First-principles data

* RhCoAl2 (P4/mmm): SevenNet-0 (machine-learned potential) ΔE_f -0.86 eV per atom
* LaYTi2O6 (P4/mmm): PBEsol (remark: doubtful: it includes the strain energy of another functional's geometry) ΔE_f -3.40 eV per atom
* GaAlAsP (I2_12_12_1): PET-OMAD-S (machine-learned potential) ΔE_f -0.42 eV per atom
* WTiMo2Se8 (Pmm2): optB88-vdW ΔE_f -0.70 eV per atom